DFT results

When RuPdSi (space group P4/nmm) is calculated with SevenNet-0 (machine-learned potential) (remark: doubtful: it relaxed to a cell whose proportions differ from the given one's by over 8%), the heat of formation is -0.49 eV per atom.
We ran r2SCAN meta-GGA on Ga7Sb3As4 (space group R3m) and found that its heat of formation is -0.33 eV per atom.
When Hf2Cu2GeSiSb2 (space group P-4m2) is calculated with HSE06 hybrid DFT, the atomic volume is 18.3 Å³ per atom.
We ran DFT (PBEsol) on UPd5Al2 (space group I4/mmm) and found that its a-axis length is 4.126 Å, its unit-cell edge length c is 14.68 Å, its mass per unit volume is 10.95 g/cm³ and its average distance from each atom to its closest neighbor is 2.655 Å.
We ran rigid-ion Morse (force field) on alpha-SrSiO3 (space group C2/c) (-1% biaxial strain in the (010) plane) and found that its strain energy is 0.896 meV per atom and its mean biaxial stress (tension positive) is -0.941 GPa.
When Ba4NiAgO8 (space group Cmmm) (+2% uniaxial strain along [100], other dimensions held) is calculated with r2SCAN meta-GGA, the average distance from each atom to its closest neighbor is 2.169 Å, the shortest bond length from Ba to its first coordination sphere is 2.639 Å and the first-shell Ba bond distance (max.) is 2.943 Å.
We ran HSE06 hybrid DFT on MnZnY2O6 (space group C2/m) (AFM stacking of FM (001) layers) and found that its largest local spin magnetic moment μ_spin is 2.927 μ_B.
When Sn2AgNi3Sb (space group Cm) ((100) in-plane biaxial strain of +3%) is calculated with r2SCAN meta-GGA, the first-shell Ni bond distance (max.) is 2.836 Å and the strain component in the direction normal to (100) is -3.502 %.
When Cu2ZnGeTe4 (space group I-4) (+0.5% uniaxial strain along [001]) is calculated with optPBE-vdW, the theoretical electronic band gap is 0.00 eV.
When Ca2KCsAs2 (space group P4mm) is calculated with LDA+SOC (remark: without LO-TO splitting), the highest-frequency Γ mode without LO–TO splitting is 230 cm^-1.
When AlFeMn2V2 (space group Cmcm) is calculated with DFT (PBEsol), the lowest Γ-point phonon frequency excluding acoustic modes (imaginary reported as negative) is 92.26 cm^-1.
When RhScH6 (space group R-3m) is calculated with PET-OMat-S (machine-learned potential) (remark: without LO-TO splitting), the highest-frequency Γ mode without LO–TO splitting is 2001 cm^-1.
We ran PET-OMat-S (machine-learned potential) on Nb4MoSi3C8 (space group P3m1) (remark: without LO-TO splitting) and found that its highest-frequency Γ mode without LO–TO splitting is 694 cm^-1.
We ran HSE06+D3(BJ) on selenium trioxide (space group P-42_1c) (pressure: 2 GPa) and found that its theoretical electronic band gap is 4.28 eV.
When KAlTe2 (space group P42/m) (-1.5% biaxial strain in the (001) plane) is calculated with r2SCAN meta-GGA, the CBM effective mass is 0.71 m0.
When NbTa2B4 (space group Immm) is calculated with DFT (PBEsol), the electronic density of states near the Fermi level (within about 0.2 eV) is 0.274 states/eV per atom.